First-principles data

compound; system; theory; remark; quadrupole coupling C_Q of ¹⁷O [MHz]; field-gradient asymmetry η
a-InZnO (In:Zn = 5:1); "O atom (bonded to 2 In and 2 Zn; 3.72 Å from the defect) at interstitial H (charge +1; as a hydroxyl; nearest metals Zn at 2.3 Å, Zn at 2.3 Å, In at 2.5 Å, In at 2.6 Å and In at 2.7 Å)"; r²SCAN; "such values missed their lab check; a learned potential made the glass"; 1.56; 0.52